Calculations on GaSb (F-43m) with Ge on 3.12% of the Sb sites (5.5×10²⁰ cm⁻³) (periodic array of neutral dopants, at the undoped r2SCAN+rVV10 lattice, no spin-orbit coupling) with TASK on r2SCAN geometries (remark: not checked against measurements) yield a dopant scattering potential for holes (rms matrix element times cell volume, between states 0.52 Å⁻¹ apart and 0.30 eV from the band edge) of 33 eV Å³. With HSE06 on r2SCAN geometries, we obtain for ZnTe (F-43m) with As on 6.25% of the Te sites (1.1×10²¹ cm⁻³) (periodic array of neutral dopants, at the undoped r2SCAN+rVV10 lattice, no spin-orbit coupling) (remark: not checked against measurements) a dopant scattering potential for holes (rms matrix element times cell volume, between states 0.73 Å⁻¹ apart and 0.23 eV from the band edge) of 69 eV Å³. Calculations on Mg-doped InAlP₂ (P-4m2, 6.25% of In sites substituted, 6.8×10²⁰ cm⁻³) (ordered alloy, periodic array of neutral dopants, at the undoped r2SCAN lattice, no spin-orbit coupling) with LAK on r2SCAN geometries (remark: not checked against measurements) yield a dopant scattering potential for holes (rms matrix element times cell volume, between states 0.55 Å⁻¹ apart and 0.19 eV from the band edge) of 34 eV Å³. With r2SCAN, we obtain for Ge-doped AlAs (F-43m, 6.25% of As sites substituted, 1.4×10²¹ cm⁻³) (periodic array of neutral dopants, at the undoped r2SCAN lattice, no spin-orbit coupling) (remark: not checked against measurements) a dopant scattering potential for holes (rms matrix element times cell volume, between states 0.78 Å⁻¹ apart and 0.18 eV from the band edge) of 140 eV Å³.